PBE0-D3(BJ)//ωB97X-D3(BJ) gives the gas-phase dissociative electron attachment e⁻ + MoCp2(OMe) → MoCp2⁻ + OCH3 (remark: not checked against measurements) a thermochemical onset at 0 K of 2.04 eV.

CCSD(T)//ωB97X-D3(BJ) predicts that the ion-pair process e⁻ + SnH3(SiH3) → [SnH3]⁻ + [SiH3]⁺ + e⁻ (gas phase) (remark: not checked against measurements) has a thermochemical onset at 0 K of 9.04 eV.

ωB97M-V//ωB97X-D3(BJ) gives the gas-phase electron-impact dissociative ionization e + AlHBr2 → AlHBr⁺ + Br + 2e (remark: not checked against measurements) a thermochemical onset at 0 K of 11.52 eV.

ωB97M-V//ωB97X-D3(BJ) gives the gas-phase DI process e⁻ + CuCl(OH2) → 2e⁻ + CuCl⁺ + H2O (remark: not checked against measurements) a thermochemical onset at 0 K of 11.19 eV.